Crystal	Space group	Case	Theory	Remark	Result
cubic F10KY3	-	point defect V_F, site 48h at 0 0.17 0.17, in the growth that favours it most	r²SCAN with HSE06 band edges	further charges may be stable	formation energy at the VBM for charge state +1 -6.48 eV; formation energy at the VBM for charge state 0 0.85 eV; formation energy at the VBM for charge state -1 8.98 eV
CdSe8Zn7	F-43m	point defect Cd_Zn, site 4b at 0.5 0.5 0.5, in the growth that favours it most	r²SCAN with HSE06 band edges	-	formation energy at the VBM for charge state 0 0.00 eV
Ba4MgN6Si2	Fddd	point defect Li_Mg, in the growth that favours it most	r²SCAN with HSE06 band edges	-	formation energy at the VBM for charge state -1 1.76 eV
In6S7	P21/m	interstitial H, in the growth that favours it most	r²SCAN with HSE06 band edges	further charges may be stable	formation energy at the VBM for charge state +1 0.96 eV; formation energy at the VBM for charge state -1 2.53 eV
silver indium sulfide	R-3m	point defect V_In, in the growth that favours it most	r²SCAN with HSE06 band edges	further charges may be stable	formation energy at the VBM for charge state +1 1.25 eV; formation energy at the VBM for charge state -1 2.31 eV; formation energy at the VBM for charge state -3 3.45 eV
Cs4H10Mg3	Cmce	point defect Sr_Cs, site 8f at 0 0.05 0.36, in equilibrium with the phases into which the crystal would decompose	r²SCAN with HSE06 band edges	further charges may be stable	formation energy at the VBM for charge state +1 -2.22 eV; formation energy at the VBM for charge state -1 5.94 eV
Cd4Se5Zn	R3m	point defect Fe_Zn, in the growth that favours it most	r²SCAN+rVV10 with HSE06 band edges	-	formation energy at the VBM for charge state +1 -0.34 eV; formation energy at the VBM for charge state 0 0.28 eV; formation energy at the VBM for charge state -1 2.70 eV
AcBi3S6	P21/m	point defect Mn_Bi, site 2e at 0.34 0.25 0.9, in the growth that favours it most	r²SCAN+rVV10 with HSE06 band edges	-	formation energy at the VBM for charge state -1 1.58 eV
Ag3BO3	R-3c	Ge on B's site, in equilibrium with the phases into which the crystal would decompose	r²SCAN with HSE06 band edges	-	formation energy at the VBM for charge state +1 1.59 eV; formation energy at the VBM for charge state 0 2.64 eV; formation energy at the VBM for charge state -1 4.27 eV
AgMg2InTe4	I-42m	Ag on Mg's site, in the growth that favours it most	r²SCAN+rVV10 with HSE06 band edges	further charges may be stable	formation energy at the VBM for charge state +2 1.36 eV; formation energy at the VBM for charge state +1 1.01 eV; formation energy at the VBM for charge state 0 0.84 eV; formation energy at the VBM for charge state -1 1.30 eV
CdClS2Sb	Pnma	point defect Sb_Cd, in the growth that favours it most	r²SCAN with HSE06 band edges	further charges may be stable	formation energy at the VBM for charge state +3 -1.87 eV; formation energy at the VBM for charge state +2 -1.39 eV; formation energy at the VBM for charge state +1 -1.01 eV
Cu2MgO4	I41/a	point defect Mg_i, in equilibrium with the phases into which the crystal would decompose	r²SCAN with HSE06 band edges	further charges may be stable	formation energy at the VBM for charge state +2 0.73 eV